r²SCAN run on MgCdZn2O4 in P4mm finished: density = 5.095 g/cm³, mean distance to the nearest neighbour = 2.031 Å, lattice constant a = 3.977 Å, lattice constant c = 6.831 Å, mean distance from the Zn site to its 4 nearest neighbours = 2.022 Å
PBEsol run on trigonal Al3 N1 P2 in P3m1 finished: density = 2.579 g/cm³, mean distance to the nearest neighbour = 2.131 Å, lattice constant a = 3.604 Å, lattice constant c = 8.978 Å, mean distance from the Al site to its first shell of neighbours = 2.206 Å